SnRh2Cr [No. 139], ε_[110] = +2%, uniaxial | SevenNet-l3i5 (machine-learned potential) | maximum phonon frequency at Γ (simulation cell) 222.2 cm^-1 | strain-induced change in total energy 2.038 meV per atom | σ (uniaxial, tension positive) 1.969 GPa
RbTlIn2Se2 [P-1] | DFT (r2SCAN) | maximum phonon frequency at Γ (simulation cell) 181.1 cm^-1